Calculated properties

r2SCAN ΔSCF run on α-GaN, Mg substituting for Ga, charge -1, atom: Ga with 4 N at 1.91 to 1.96 Å, 3.2 Å from the defect (remark: such values missed their lab check, which had only other elements) finished: change in gallium 2p binding energy from its perfect-crystal value = -0.48 eV, initial-state contribution to the Ga 2p core-level shift relative to the perfect crystal = -0.49 eV, final-state relaxation contribution to the Ga 2p BE shift from the perfect-lattice value = 0.01 eV
r²SCAN run on amorphous InGaZnO₄ (a-InGaZnO₄), Ga atom (with a share of the trapped electrons; neighbours O at 1.89, 1.89 and 1.91 Å; nearest metal Zn at 2.40 Å; 2.42 Å from the defect) at an O vacancy holding one H (charge -1; as H on metal; the missing O was bonded to 2 Ga and 2 Zn; nearest metals Zn at 2.0 Å, Ga at 2.0 Å, Zn at 2.0 Å, Ga at 2.4 Å and Zn at 3.3 Å) (remark: not checked against measurements; a learned potential made the glass; metals trap two of the electrons, and in HSE06 such forms are almost never as stable as charge +1; without the cell's charged background, about 0.2 eV higher per unit of positive charge; with the core hole its sign may differ) finished: Ga 1s binding energy shift in the initial-state approximation, relative to the Ga mean in the pristine film = -0.08 eV, initial-state Ga 1s core-level binding energy shift relative to the same atom in the defect-free structure = -0.22 eV
r2SCAN+rVV10 run on 0.25 ML O(hcp)/Ru(0001)-(2×2), surface Ru atom (bonded to 9 Ru, and to Cl of the adsorbate; 1.2 Å below the adsorbate-free surface's top heavy atom; one of 3 alike) beside reacted SiCl4 (split into Cl2Si (on O and Ru) and 2 × Cl (on Ru)), adsorbed at an areal density of 0.99/nm² (remark: other products may be lower) finished: shortest Ru–Ru bond length = 2.56 Å, d_max(Ru–Ru) = 2.72 Å, ruthenium–chlorine bond distance to the adsorbate = 2.45 Å
ωB97M-V/SMD//B3LYP-D4 run on the aqueous cleavage of the Ge-O bond of GeH(GeH3)2-OH (a cluster model of germanium) by HF with H3O⁺, 3 further explicit waters, etchant at 1 mol/L, its parts already together, associative path (remark: this method missed its lab check; a structure keeps a stray imaginary mode) finished: free energy of TS1 (Ge–F formation with H transfer) relative to the isolated reactants at 25 °C = 8.7 kJ mol⁻¹
RPBE run on Si (No. 227), ordered alloy with As substituting for 1 of 16 Si atoms, cell formula Si₁₅As, SG F4̄3m, charge 0, shear plane (111), shear direction [112̄], other σ_ij = 0 finished: Cauchy shear stress at 1.4% shear strain = 0.51 GPa, Cauchy shear stress at 3.5% shear strain = 1.18 GPa, Cauchy shear stress at 7% shear strain = 2.16 GPa, Cauchy shear stress at 10.5% shear strain = 3.05 GPa, Cauchy shear stress at 14% shear strain = 4.08 GPa, Cauchy shear stress at 17.5% shear strain = 5.08 GPa
r2SCAN+rVV10 run on OSG (SiCOH) with one methyl group per Si atom (modeled as Si₂₂C₂₂O₃₃H₆₆), reaction Si-O + H2 → Si-H + H-O of one molecule with one Si-O bond, transition state for one representative 1.63 Å bond, attacked Si coordinated to 3 O and 1 C, leaving O coordinated to 2 Si at 133° to that bond (remark: the glass is a bond-switching model) finished: q_Bader(attacked Si) = 3.07 e, leaving O Bader charge = -1.52 e, net atomic charge of the molecule's attacking H from Bader analysis = -0.59 e, Bader charge of the transferred hydrogen = 0.53 e
r²SCAN run on TiAl (No. 123), bound N–vacancy pair, with the vacancy on the Al site,, N coordination: 1 Al + 4 Ti (remark: run without spin, though r2SCAN would give the crystal moments) finished: net Bader charge of nitrogen = -2.01 e, QTAIM atomic basin volume of N = 13.5 Å3
rev-vdW-DF2//PBE0-D3(BJ) run on gas-phase reaction Al(CH3CH(CH2)CH3)2(EtCp) → AlH(CH3CH(CH2)CH3)(EtCp) + CH3C(CH2)CH3 (remark: the same calculation in ωB97M-V missed its lab check on main-group barriers) finished: activation enthalpy of an individual reaction step at 298 K = 110.0 kJ mol⁻¹
r²SCAN run on amorphous oxide of In and Ga in the atomic ratio 3:1, O atom (bonded to 3 In; 3.07 Å from the defect) at an O vacancy holding one H (charge -1; as H on metal; the missing O was bonded to 2 In and 1 Ga; nearest metals In at 2.0 Å, In at 2.0 Å, In at 3.4 Å, In at 3.4 Å and In at 3.5 Å) (remark: such values missed their lab check; a learned potential made the glass; metals trap two of the electrons, and in HSE06 such forms are almost never as stable as charge +1) finished: NQCC C_Q for ¹⁷O = 5.43 MHz, EFG tensor asymmetry = 0.10
optB88-vdW//r2SCAN+rVV10 run on amorphous SiO2 with 4.1 OH per nm², MoCl5 adsorbed on a full inhibitor layer of tris(dimethylamino)(methyl)silane (bound by SiMe(NMe2)3 + H* → SiC5H15N2* + C2H7N; 1.4 per nm²), less one molecule per cell,, 1.45 nm² cell (remark: not checked against measurements; one patch of a glass that a learned potential made; the slab has a lower form) finished: energy of molecular adsorption, with negative values meaning bound = -1.46 eV
GGA-PBEsol run on polar Pca2₁ phase of HfO₂ with 25 cat.% Zr, cell and ions relaxed to zero stress, single Hf₂₄Zr₈O₆₄ SQS cell, single-domain state, 1 along the long axis, 3 along P measured from the fluorite phase (remark: not checked against measurements) finished: stiffness coefficient C44 = 89 GPa, stiffness coefficient C55 = 91 GPa, stiffness coefficient C66 = 131 GPa
r2SCAN-D4//ωB97X-D3(BJ) run on gas-phase ion-pair formation e⁻ + HfCl3(acac) → HfCl2(acac)⁺ + Cl⁻ + e⁻, acac: acetylacetonato (remark: not checked against measurements) finished: thermochemical threshold at 0 K = 6.85 eV
optB88-vdW//r2SCAN+rVV10 run on amorphous HfO2 with 6.7 OH per nm², reaction [C2H3O2]* + Hf(OtBu)4 → OtBu* + [C2H3O2]Hf(OtBu)3* (Hf(OtBu)4 = tetrakis(tert-butoxo)hafnium) at a full inhibitor layer of acetic acid (bound by AcOH + OH* → C2H3O2* + H2O; 6.7 per nm²), less one molecule per cell,, 1.19 nm² cell (remark: not checked against measurements; one patch of a glass that a learned potential made; other bonds change too) finished: reaction energy to the adsorbed products, relative to the separated reactants = -1.05 eV
r²SCAN run on amorphous In–Hf mixed oxide, In:Hf = 5:1 in at.% (remark: a learned potential made the glass; not checked against measurements) finished: average conduction-band electron effective mass = 0.250 mₑ, high-frequency dielectric constant = 4.50, density = 7.47 g/cm³
harmonic transition-state theory on r2SCAN+rVV10//rev-vdW-DF2 run on reaction Mo((CH3)3CN)2(N(CH3)2)* → Mo((CH3)3CN)(N(CH3)2)* + (CH3)3CN* on Si-terminated Mo3Si(110) (remark: the same calculation in rev-vdW-DF2 missed its lab check on barriers) finished: 200 °C forward rate constant, log10(k/s⁻¹) = 2.6, 300 °C forward rate constant, log10(k/s⁻¹) = 4.3, 400 °C forward rate constant, log10(k/s⁻¹) = 5.5, base-10 logarithm of the per-site reverse rate constant in s⁻¹ at 300 °C and unit coverages = -0.8
r2SCAN+rVV10 run on BaZrO₃ (perovskite), biaxially strained (111) film, ε = 0%, space group C2/m (remark: not checked against measurements; its symmetry isn't settled) finished: strain-induced energy change ΔE from the zero-stress state = 0.0 meV per formula unit, average biaxial stress (+ tensile, − compressive) = 0.0 GPa
r²SCAN run on alpha-Al₂O₃ (No. 167), Cd substituting for Al, lowest-energy configuration for each charge state (remark: the supercell may bias an open shell's anisotropy; not checked against measurements) finished: sensitivity of the defect formation energy to biaxial tensile strain in the (001) plane, charge state +1, electron chemical potential at the VBM = -205 meV/%, dE^f/dε under [100] uniaxial tension, charge state +1, E_F = E_V = -72 meV/%
r2SCAN+SOC + Boltzmann transport with a constant mean free path run on Mo2BC (Cmcm), r2SCAN structure, axes c < a < b (remark: the same calculation in r2SCAN missed its lab check; the lattice has imaginary phonons at 295 K in one or more functionals; so anisotropic that a polycrystal's value can lie far from the mean) finished: initial slope dρ_H/dB of the ordinary Hall resistivity for B ∥ a at 295 K (negative if electron-like) = -1.55 ×10⁻¹⁰ m³/C, low-field ordinary Hall constant at 295 K for a field applied along the b direction (positive if hole-like) = -1.72 ×10⁻¹⁰ m³/C, ordinary Hall resistivity per unit field ρ_H/B at 295 K for weak B along c (negative for electron-like conduction) = -2.91 ×10⁻¹⁰ m³/C, direction-averaged initial slope dρ_H/dB of the ordinary Hall resistivity at 295 K (negative if electron-like) = -2.06 ×10⁻¹⁰ m³/C
transition-state theory on RPBE//r2SCAN+rVV10 run on Si(001)-(2×1) with all other surface sites capped by H, reaction Ge2H6(g) → GeH3* + GeH3* (dissociative adsorption; GeH3 goes to the Ge atom and GeH3 to the Si atom) at neighbouring atoms of two dimers in one row (bare Si and bare Ge), periodic surface cell, 2.36 nm² (remark: r2SCAN+rVV10 missed its lab check on barriers) finished: decadic logarithm of the rate per available site in 1/s, from the gas phase over the barrier, at 1 Torr and 400 °C = -4.5, decadic logarithm of the rate per available site in 1/s, from the gas phase over the barrier, at 1 Torr and 600 °C = -3.1, decadic logarithm of the rate per available site in 1/s, from the gas phase over the barrier, at 1 Torr and 800 °C = -2.1, decadic logarithm of the rate per available site in 1/s, from the gas phase over the barrier, at 1 Torr and 1000 °C = -1.5
HSE06-D3(BJ)//r2SCAN+rVV10 run on amorphous Si₃N₄ with 4.3 NH₂ and 4.3 NH per 100 Å² of surface, reaction N-H* + Ru(EtCp)2 → N-Ru(EtCp)* + EtCpH (Ru(EtCp)2 = bis(ethylcyclopentadienyl)ruthenium) at a full inhibitor layer of trichloro(propyl)silane (bound by Si(nPr)Cl3 + H* → SiC3H7Cl2* + HCl; 2.6 per nm²), simulation cell cross-section 1.16 nm² (remark: not checked against measurements; its edge-sharing tetrahedra may be unusually reactive; one patch of a glass that a learned potential made; the slab has a lower form) finished: reaction energy to the adsorbed products, relative to the separated reactants = 2.29 eV, reaction energy between isolated reactants and isolated products = 2.23 eV
r2SCAN+rVV10 run on vacancy of Se in free-standing monolayer WSSe (Janus 2H) (remark: not checked against measurements) finished: E_form of the neutral state, Se-rich limit (μ_Se = bulk Se) = 2.58 eV
r2SCAN with semicore states run on amorphous oxide of In and Zn in the atomic ratio 1:3, O atom (bonded to 4 Zn at 1.91 to 2.08 Å), defect-free, melt-quenched sample 3 (remark: such values missed their lab check; a learned potential made the glass) finished: NQCC C_Q for ¹⁷O = -1.83 MHz
r2SCAN-D4//ωB97X-D3(BJ) run on gas-phase dissociative ionization e⁻ + MoCl4(OiPr) → MoCl4⁺ + OiPr + 2 e⁻ (remark: not checked against measurements) finished: thermochemical threshold at 0 K = 11.08 eV
ωB97X-D3(BJ) run on gas-phase ligand exchange Ru(C2H5)Cp(CO)2 + AlI3 → RuCpI(CO)2 + Al(C2H5)I2 finished: entropy change of the reaction at 298 K and 1 bar = 20.9 J/(mol K), ΔZPE of reaction = -2.7 kJ mol⁻¹